DFT results

Crystal & Space group & Method & Remark & Enthalpy of formation [eV/atom] \\
\hline
FeCoPdMn & I-4m2 & RPA@PBEsol & doubtful: it includes the strain energy of another functional's geometry & 0.0 \\
Sr2ZrPbO6 & I4/m & SevenNet-0 (machine-learned potential) & - & -2.5 \\
Ta2W3Ga & Cmmm & PET-OMAD-S (machine-learned potential) & - & 0.1 \\
SrInAs & P-6m2 & HSE06 & - & -0.6 \\
ZrTeBrI & R3m & LDA & - & -0.8 \\
Pd7Al3 & C2/m & r2SCAN & - & -0.8 \\
LuCu4Al8 & I4/mmm & PBEsol & - & -0.3 \\
CrB3 & R-3m & rMS-RPBEl & - & -0.2 \\